Computed values

reaction of MoOCl4 with SiH2Cl2 to form MoO(SiHCl2)Cl3 and HCl in the gas phase | ωB97X-D3(BJ) (ωB97X-V for some structures) | ΔS‡ (298 K, 1 bar, singlet path, vs. separated reactants): -157.1 J/(mol K) | ΔZPVE from the separated reactants to the singlet TS: -5.5 kJ/mol
gas-phase insertion reaction of SiCl2 with SiH2I2 giving SiH2ISiCl2I | ωB97X-D3(BJ) | ΔS‡ (298 K, 1 bar, singlet path, vs. separated reactants): -171.1 J/(mol K) | ΔZPVE from the separated reactants to the singlet TS: 2.9 kJ/mol